Calculated properties

Formula & Space group & Method & Result \\
\hline
Fe3Co & P21/m & r²SCAN & plasma frequency ω_p 6.13 eV; RMS Fermi velocity 6.19 ×10⁵ m/s; ρλ 10.9 ×10⁻¹⁶ Ω m²; min. plasma freq. 5.88 eV; plasma frequency along the direction where it is highest 6.25 eV; ρλ along the most favorable axis 10.0 ×10⁻¹⁶ Ω m² \\
CoP & Pnma & r²SCAN & plasma frequency ω_p 3.95 eV; RMS Fermi velocity 4.70 ×10⁵ m/s; ρλ 15.8 ×10⁻¹⁶ Ω m²; min. plasma freq. 3.67 eV; plasma frequency along the direction where it is highest 4.26 eV; ρλ along the most favorable axis 13.9 ×10⁻¹⁶ Ω m² \\
La2Mg3Cu2 & C2/m & r²SCAN & plasma frequency ω_p 2.97 eV; RMS Fermi velocity 3.98 ×10⁵ m/s; ρλ 23.7 ×10⁻¹⁶ Ω m²; min. plasma freq. 2.73 eV; plasma frequency along the direction where it is highest 3.14 eV; ρλ along the most favorable axis 21.7 ×10⁻¹⁶ Ω m² \\
YAu4Al2 & Pnma & r²SCAN & plasma frequency ω_p 3.93 eV; RMS Fermi velocity 5.24 ×10⁵ m/s; ρλ 18.0 ×10⁻¹⁶ Ω m²; min. plasma freq. 2.74 eV; plasma frequency along the direction where it is highest 4.93 eV; ρλ along the most favorable axis 12.2 ×10⁻¹⁶ Ω m² \\
La4MgIn12 & Im-3m & r²SCAN & plasma frequency ω_p 3.75 eV; RMS Fermi velocity 4.92 ×10⁵ m/s; ρλ 20.2 ×10⁻¹⁶ Ω m² \\
Ba2Pd4Ga3Ge & P-4m2 & r²SCAN & plasma frequency ω_p 4.18 eV; RMS Fermi velocity 5.10 ×10⁵ m/s; ρλ 15.5 ×10⁻¹⁶ Ω m²; min. plasma freq. 2.35 eV; plasma frequency along the direction where it is highest 4.84 eV; ρλ along the most favorable axis 11.6 ×10⁻¹⁶ Ω m² \\
BiZrO4 & Cmmm & r²SCAN & plasma frequency ω_p 2.34 eV; RMS Fermi velocity 3.52 ×10⁵ m/s; ρλ 32.3 ×10⁻¹⁶ Ω m²; min. plasma freq. 0.98 eV; plasma frequency along the direction where it is highest 2.81 eV; ρλ along the most favorable axis 22.4 ×10⁻¹⁶ Ω m² \\
Zr3Ir & I-42m & r²SCAN & plasma frequency ω_p 2.03 eV; RMS Fermi velocity 1.83 ×10⁵ m/s; ρλ 23.6 ×10⁻¹⁶ Ω m²; min. plasma freq. 1.93 eV; plasma frequency along the direction where it is highest 2.20 eV; ρλ along the most favorable axis 19.8 ×10⁻¹⁶ Ω m² \\